First-principles data

* removal of one neutral bromine atom from gaseous SiF$_2$Br$_2$⁻ to leave SiF$_2$Br⁻: ωB97M-V//ωB97X-D3(BJ) (remark: not checked against measurements) E$_{diss}$ at 0 K 2.08 eV
* amorphous SiO2 with 4.1 OH per nm², reaction O-H* + Hf(MeCp)2Me(OMe) → O-Hf(MeCp)2Me* + MeOH (Hf(MeCp)2Me(OMe) = methoxo(methyl)bis(methylcyclopentadienyl)hafnium) at a full inhibitor layer of (dimethylamino)trimethylsilane (bound by SiMe3(NMe2) + H* → SiC3H9* + C2H7N; 2.8 per nm²), 1.45 nm² cell: optB88-vdW//r2SCAN+rVV10 (remark: not checked against measurements; one patch of a glass that a learned potential made; the slab has a lower form) overall reaction energy, separated reactants to separated products 1.49 eV